Computed values

compound & symmetry & functional & remark & harmonic average of the effective mass of holes over crystal directions [m_e] \\
\hline
Rb$_{3}$AsSe$_{4}$ & I-43m & r²SCAN & - & 1.540 \\
VLi$_{3}$S$_{3}$Se & R3m & PBEsol & doubtful & 1.800 \\